[r2SCAN] amorphous oxide with a metal composition of In:Ga:Zn = 1:1:2, O atom (bonded to 2 Ga and 1 Zn at 1.83 to 1.87 Å), pristine structure from quench run 2 (remark: such values missed their lab check; a learned potential made the glass): ¹⁷O quadrupole coupling C_Q (eQV_zz/h) = 5.39 MHz, electric field gradient asymmetry parameter = 0.27
[r2SCAN ΔSCF on r2SCAN+rVV10 geometries] uncovered (111) face of rhodium, O atom (bonded to H and C) of intact adsorbed EtCOOH, coverage = 1.01/nm2 (remark: its lab check passed, but had no case like this): EB(O 1s) (EF = 0, calibrated to one experimental line) = 533.16 eV
[DD-r2SCAN] β-silicon nitride in #176, P–H defect pair (P_{Si}–H_{i}), spin magnetic moments of 1 and 0 μB in charge states +1 and 0, respectively (remark: it has rearranged away from the named sites; one charge is never the lowest (negative U)): mass-weighted displacement ΔQ between charge states +1 and 0 = 1.93 amu^½ Å, largest single-atom relaxation between charge states +1 and 0 = 0.56 Å
[dielectric-dependent range-separated hybrid r2SCAN] nearest-neighbor N_S–N_S pair on opposite sides of a free-standing 2H-MoS2 monolayer (remark: such values missed their lab check): ε(0/−) − Ev = 1.96 eV, Ec − ε(0/−) = 0.79 eV, absolute (0/-1) transition level (vacuum level = 0) = -4.69 eV, ε(−/2−) − Ev = 2.44 eV, Ec − ε(−/2−) = 0.31 eV, absolute (-1/-2) transition level (vacuum level = 0) = -4.22 eV
[r2SCAN on r2SCAN+rVV10 geometries] amorphous carbon-doped silicon oxide (SiCOH) with a methyl/Si molar ratio of one third (represented by Si30C10O55H30), one H2O molecule, most stable site in a single supercell, center 2.31 Å from the nearest unperturbed host atom, shortest guest–host distance d(H–O) = 1.99 Å (remark: not checked against measurements; the glass is a bond-switching model): gas insertion energy E_ins (w.r.t. the free gas, negative for binding) = -0.32 eV
[r2SCAN+rVV10//rev-vdW-DF2] reaction Ru(dmpd)2* → Ru(CH3C(CH)CHC(CH2)CH3)(dmpd)* + H* on Ru(0001), dmpd: 2,4-dimethylpentadienyl (remark: the same calculation in rev-vdW-DF2 missed its lab check; the barrier may be too low, as DFT didn't follow the whole path; no saddle, as the path falls straight to the products; the top lies below the separated reactants or products): top of the proposed energy profile, referenced to the adsorbed reactant = -0.09 eV, E_max(proposed path) − E(gas-phase reactant) = -1.63 eV
[transition-state theory on r2SCAN+rVV10 with PBEsol's prefactor] single Ni adatom on a monolayer of Ni adopting the in-plane lattice of Cu(100) (remark: not checked against measurements; the added element's arrangement is assumed; the prefactor is assumed, and may be tenfold off): rate per path of the adatom exchange mechanism with a surface-layer atom at 25 °C = 90 s⁻¹, rate per path of the adatom exchange mechanism with a surface-layer atom at 100 °C = 13000 s⁻¹, rate per path of the adatom exchange mechanism with a surface-layer atom at 250 °C = 3.6e+06 s⁻¹, rate per path of the adatom exchange mechanism with a surface-layer atom at 400 °C = 8.1e+07 s⁻¹
[ωB97M-V//r2SCAN+rVV10] amorphous HfO2 with 6.7 OH per 100 Å² of surface, reaction O-[C4H12NSi]* + HfCpCl3 → O-Hf(C5H5)Cl2* + [C4H12NSi]Cl (HfCpCl3 = trichloro(cyclopentadienyl)hafnium) at a full inhibitor layer of bis(dimethylamino)dimethylsilane (bound by SiMe2(NMe2)2 + H* → SiC4H12N* + C2H7N; 1.7 per nm²), less one molecule per cell,, surface cell area 1.19 nm² (remark: not checked against measurements; one patch of a glass that a learned potential made): transition-state energy relative to the separated reactants = 1.03 eV, activation energy Ea referenced to the adsorbed state = 2.45 eV, ΔE_rxn (separated reactants → adsorbed products) = -0.62 eV, reaction energy to the fully separated products, referenced to the separated reactants = 0.27 eV
[harmonic transition-state theory on r2SCAN+rVV10//rev-vdW-DF2] reaction Mo((CH3)3CN)2(N(CH3)2)2* + H* → Mo((CH3)3CN)2(N(CH3)2)* + HN(CH3)2* on Mo(110) precovered with 4.6 H per nm², supercell area of 1.75 nm² (remark: the same calculation in rev-vdW-DF2 missed its lab check on clean surfaces' barriers; the barrier may be too low, as DFT didn't follow the whole path; DFT didn't follow the whole path; may be too fast, as any rise to the separated fragments isn't counted): log10 k_fwd (s⁻¹ per site, unit coverages) at 200 °C = -4.5, log10 k_fwd (s⁻¹ per site, unit coverages) at 300 °C = -1.3, log10 k_fwd (s⁻¹ per site, unit coverages) at 400 °C = 0.9
[dielectric-dependent range-separated hybrid r2SCAN] F adatom on free-standing monolayer h-BN (remark: the conduction band edge is a weakly bound state; such values missed their lab check): Ec − ε(0/−) = 5.17 eV
[HISS] N_O in a-Ga2O3, O site, d(Ga–O) = 1.84, 1.84, 1.91 Å in the defect-free cell, EF = E_CBM, chemical potentials from ½N2 and ½O2 (remark: a learned potential made the glass; not checked against measurements, and a related check on crystals missed; a single hole may be bound too weakly; one site in one model; may include the glass's own relaxation): E_f (q = 0) = 4.32 eV
[LC-ωPBE-D3(BJ)/SMD//B3LYP-D4] aqueous cleavage of the Sn-O bond of Sn(OH)3-OZn(OH)(H2O)2 (a cluster model of an oxide of In, Ga, Zn or Sn, such as IGZO or ITO) by OH⁻, 3 more waters included explicitly, 1 mol dm⁻³ etchant, proceeds by hydrolysis (remark: this method missed its lab check; the metal has fewer neighbors than in many solids, so may react far more easily than its film; the metal may hold too few waters; ωB97M-V's barriers on metals are below measured ones; forms with a further bridge, which can be much lower, were left out): maximum Gibbs energy rise from the reactants or any minimum to a later transition state at 25 °C = 54.5 kJ mol⁻¹, base-10 logarithm of the per-bond Eyring rate in s⁻¹ at 25 °C and an etchant concentration of 1 mol L⁻¹ = 3.2
[r2SCAN + a Boltzmann size-effect model] YCo2Si2 in #139, (001)-oriented single crystal, current direction [100], completely diffuse boundary scattering at the surfaces (remark: not checked against measurements; its bulk resistivity comes from a calculation that missed its lab check): ρ(295 K) of a square wire, w = h = 5 nm = 54.3 μΩ cm, ρ(295 K) of a square wire, w = h = 10 nm = 35.9 μΩ cm, ρ(295 K) of a square wire, w = h = 20 nm = 26.0 μΩ cm
[harmonic transition-state theory on rev-vdW-DF2] the reaction CH2C(CH)NH2* → CH2C(C)NH2* + H* on Mo/N-terminated β-Mo2N(001) (remark: this method missed its lab check on barriers; the program warned about an electronic state): log10(k1/s⁻¹), forward step, T = 200 °C = 10.5, log10(k1/s⁻¹), forward step, T = 300 °C = 11.0, log10(k1/s⁻¹), forward step, T = 400 °C = 11.3, log10 of the reverse reaction rate per site in s⁻¹ at unit coverages and 300 °C = 9.1
[rev-vdW-DF2//r2SCAN+rVV10] SiH2I2 on Si(111) whose top Si atoms each carry one H, non-dissociative adsorption, θ = 0.87 nm⁻² (remark: not checked against measurements): adsorption energy, defined as E(adsorbate/surface) − E(surface) − E(free adsorbate) = -0.33 eV
[r2SCAN+rVV10//rev-vdW-DF2] Ti(NH)Br3* → Ti(HBr)NBr2* on N/Ti-terminated TiN(100) (remark: this method puts whole depositions too far uphill; a bond is so stretched that an adsorbate may be little more than its pieces): reaction energy with each species adsorbed separately = 2.47 eV
[r2SCAN] V2N in P-31m: average Bader charge of V = 0.87 e, average Bader charge of N = -1.75 e
[LAK on r2SCAN geometries] amorphous oxide of In and Ga in the atomic ratio 1:1, O atom (bonded to 3 In and 1 Ga; 3.60 Å from the defect) at interstitial H (charge +1; as a hydroxyl; nearest metals In at 2.7 Å, In at 2.7 Å, Ga at 2.8 Å, In at 2.8 Å and In at 2.9 Å) (remark: such values missed their lab check; a learned potential made the glass; includes a lasting rearrangement of the glass): ¹⁷O quadrupole coupling C_Q (eQV_zz/h) = 2.06 MHz
[r2SCAN] corundum (aluminum oxide), N interstitial defect (N_{i}), net charge +3 e (remark: such values missed their lab check; metastable, as the same atoms form a lower defect): initial-state O 1s BE shift vs. pristine bulk (one atom at 1.4 Å from the defect center, lower-valued of 2 distinct environments there) = 4.52 eV, O 1s BE(defective) − BE(pristine), initial state only, single atom, higher-valued of 2 kinds of site at 1.4 Å from the defect centre = 4.59 eV, initial-state O 1s BE shift vs. pristine bulk (one atom, 1.5 Å from defect center) = 4.55 eV, mean initial-state O 1s binding energy shift of 2 atoms at 2.4 Å from the defect centre, relative to the pristine crystal = 1.14 eV, initial-state O 1s BE shift vs. pristine bulk (one atom, 2.5 Å from defect center) = 1.11 eV, initial-state O 1s BE shift vs. pristine bulk (one atom, 2.8 Å from defect center) = 1.34 eV
[PBE0-D3(BJ)/SMD//B3LYP-D4 with no outer waters] aqueous conversion of [Ga(HO2)(OH)(H2O)4]⁺ (octahedral, singlet, ligand bound by 1 O, protonated at O) to [Ga(HO2)(OH)(H2O)3]⁺ (trigonal bipyramidal, singlet, ligand bound by 1 O, protonated at O), balanced by liquid water; ligand, in any protonation state: peroxide (remark: not checked against measurements): ΔG° at 25 °C = 7.2 kJ mol⁻¹
[HSE06 on r2SCAN geometries] amorphous InGaZnO4 generated with a cooling rate of 270 K/ps, O atom (bonded to 2 In and 1 Ga; to 2 In, 1 Ga and 1 Zn without the defect; 3.51 Å from the defect) at interstitial H (charge +1; as a hydroxyl; nearest metals Ga at 2.6 Å, Zn at 2.7 Å, In at 2.7 Å, In at 3.0 Å and In at 3.0 Å) (remark: such values missed their lab check; a learned potential made the glass; includes a lasting rearrangement of the glass): ¹⁷O quadrupole coupling C_Q (eQV_zz/h) = 4.36 MHz
[TASK] an O vacancy with added N near the interface of orthorhombic Hf0.5Zr0.5O2(100) on amorphous SiO2, 0.7 Å into the orthorhombic Hf0.5Zr0.5O2 from interface 1 (remark: one site in one model; includes a wider rearrangement of the stack; its depth differs with its charge; the same calculation in HSE06 missed its lab check): CTL (+4/+3) relative to the o-Hf0.5Zr0.5O2 VBM = 1.64 eV
[HSE06 on r2SCAN+rVV10 geometries] HfO2:(Lu,Ta) in the polar Pca2₁ phase, on 3.12% and 3.12% of cation sites respectively, zero stress, one Hf30LuTaO64 SQS supercell, coherent switching, oxygen moving across the cation planes, Pbcm pathway (remark: not checked against measurements): polarisation switching barrier = 196.4 meV per formula unit
[ωB97M-V without VV10//ωB97X-D3(BJ)] gaseous AsH2, name: arsenic dihydride: total dipole moment = 0.13 D
[RPBE//rev-vdW-DF2] atomic Cl on Ir(111) (remark: the same calculation in rev-vdW-DF2 missed its lab check): energy of adsorption (negative = exothermic) = -2.56 eV, E_f (vs. HCl(g), H2(g)) = -0.36 eV
[ωB97M-V/SMD//B3LYP-D4] Si–N bond scission by NH4⁺/HF2⁻ in water for the Si(NH2)2(OH)-NHSiH3 cluster model of silicon nitride, extra explicit H2O: 3, etchant: 1 mol/L, preassociated, mechanism: associative (remark: this method missed its lab check): electronic energy of the reactant complex relative to the isolated reactants = -68.1 kJ mol⁻¹, TS1 electronic energy relative to the free reactants (Si-F bond forms) = -49.8 kJ mol⁻¹, electronic energy of the first intermediate (adduct) relative to the separated reactants = -114.4 kJ mol⁻¹, electronic energy of TS2 (H transfer) relative to the separated reactants = -83.4 kJ mol⁻¹, electronic energy change on forming the second intermediate (an adduct) from the isolated reactants = -97.0 kJ mol⁻¹, electronic energy change from the separated reactants to the third transition state, in which a new Si–F bond is formed = -68.8 kJ mol⁻¹
[r2SCAN] amorphous In-Ga-Zn oxide (In:Ga:Zn = 5:1:6), O atom (bonded to 2 In and 1 Zn; to 2 In and 2 Zn without the defect; 2.22 Å from the defect) at an O vacancy (charge +2; the missing O was bonded to 4 In; nearest metals In at 1.8 Å, In at 2.2 Å, In at 2.2 Å, In at 2.8 Å and In at 3.6 Å) (remark: such values missed their lab check; a learned potential made the glass; includes a lasting rearrangement of the glass): ¹⁷O quadrupole coupling C_Q (eQV_zz/h) = 4.84 MHz, electric field gradient asymmetry parameter = 0.40
[HSE06 (partly with r2SCAN force constants) + T-matrix and Boltzmann transport] aluminum arsenide, La incorporated on the Al sublattice (La_{Al}), charge-neutral (remark: the same calculation in r2SCAN missed its lab check; from a small supercell, whose images affect the defect strongly): defect concentration for a 10% reduction in lattice thermal conductivity at room temperature = 1.7e+18 per cm³, defect concentration for a 50% reduction in lattice thermal conductivity at room temperature = 2.4e+19 per cm³
[HSE06 (relaxed in HSE06)] interstitial O in amorphous In-Ga-Zn oxide (In:Ga:Zn = 3:2:1), at a site where it rests at charge 0 as a peroxide ion, with O bonded to In at 2.14 Å, In at 2.14 Å, and O bonded to Zn at 1.96 Å, In at 2.24 Å, Zn at 2.30 Å (remark: a learned potential made the glass; not checked against measurements, and a related check on crystals missed; one site in one model): effective U of the defect = -0.14 eV
[PBE0-D3(BJ)//ωB97X-D3(BJ) (ωB97X-V for some structures)] the gas-phase oxidative addition Ru(PhEt) + SiH2Cl2 → RuH(SiHCl2)(PhEt), PhEt: ethylbenzene (remark: the same calculation in ωB97M-V missed its lab check on transition metals' reaction enthalpies): enthalpy of reaction at 298 K = -256.0 kJ mol⁻¹
[PBE0-D3(BJ)/SMD//B3LYP-D4] Si–N bond cleavage by H3PO4 together with H3O⁺ in the silicon nitride cluster model Si(NH2)2(OH)-NHSiH3 in aqueous solution, extra explicit H2O: 3, etchant: 1 mol/L, preassociated, mechanism: associative (remark: this method missed its lab check): reactant-complex free energy at 25 °C, referenced to the free reactants = -44.2 kJ mol⁻¹, first transition-state free energy referenced to the reactants at infinite separation (silicon–oxygen bond formation, 25 °C) = -36.0 kJ mol⁻¹, relative Gibbs energy of intermediate 1 (adduct, 25 °C, separated reactants = 0) = -101.1 kJ mol⁻¹, ΔG of TS2 vs. separated reactants (H transfer, 25 °C) = -59.7 kJ mol⁻¹, second-intermediate free energy referenced to the free reactants (adduct, 25 °C) = -74.3 kJ mol⁻¹, TS3 free energy referenced to the free reactants (H transfer, 25 °C) = -63.7 kJ mol⁻¹
[rev-vdW-DF2] SiF2N(CH3)2(a) → N(CH3)2(a) + SiF2(a) at the Si-terminated Mo3Si(110) surface (remark: this method missed its lab check): forward activation barrier from the adsorbed reactant = 0.92 eV